{"formula": "GaInScZr", "sg": "P4mm", "xc": "r²SCAN", "mean atomic volume [Å^3/atom]": 20.3}
{"formula": "Bi2CsKSr2", "sg": "P4mm", "xc": "HSE", "mean atomic volume [Å^3/atom]": 48.7}
{"formula": "Ge2MoV2", "sg": "P4/mbm", "xc": "TM", "mean atomic volume [Å^3/atom]": 14.2}
{"formula": "AlIn3Mn6Sn2Zr", "sg": "P-6m2", "xc": "r²SCAN", "mean atomic volume [Å^3/atom]": 18.7}